DFT results

Sc2RuNi [P4/mmm] | r²SCAN | phonon-induced electrical resistivity parallel to the basal plane at room temperature 8.362 μΩ-cm | phonon-limited resistivity along the c axis at room temperature 4.911 μΩ-cm | λ$_{ep}$ 0.114 | mean free path l$_{e}$ of conduction electrons at room temperature 26.31 nm
hexagonal NbWS$_{2}$Te$_{2}$ [P-6m2] | rVV10 | formation enthalpy -0.6 eV/atom
tetragonal CaVNiAs$_{2}$ [I-4m2], fixed SrVNiAs$_{2}$ cell | PBEsol | avg. NN distance r$_{NN}$ 2.575 Å | average of the 20 shortest interatomic distances from the Ca site 3.536 Å
rhombohedral AlGeSi$_{6}$ [R3], fixed SnGeSi$_{6}$ cell | HSE06 | DOS near E$_{F}$ (about ±0.2 eV) 0.201 states/eV per atom
rhombohedral K$_{3}$PS$_{3}$ [R3m] | GW (G0W0 from LDA) | calculated E$_{g}$ 4.4 eV
orthorhombic PtPdAg$_{4}$ [Pmmm] | HSE06 | lowest zone-center optical phonon frequency (negative if imaginary) 46.88 cm-1
monoclinic Ba$_{3}$SrCd$_{2}$S$_{6}$ [Cm] | optB86b-vdW | calculated E$_{g}$ 2.0 eV
triclinic PtTeClF [P-1] | rVV10 | bulk elastic modulus 31 GPa
ramsdellite-type TiO$_{2}$, +1.2% isotropic strain within the (100) plane | PBEsol | low-frequency dielectric constant 85 [lab value: unstrained TiO2 (rutile, P42/mnm): static permittivity = 173 (single crystal, along the principal crystal axis)]
rhombohedral CaZnAsH [R-3m], fixed CaZnPH cell | HSE06 | calculated E$_{g}$ (direct) 2.947 eV
hexagonal Zr$_{4}$C$_{2}$SbTe [P-6m2] | PBEsol | calculated E$_{g}$ 0.0 eV
SnGe2STe2 [Cm] | TASK | calculated E$_{g}$ 0.7 eV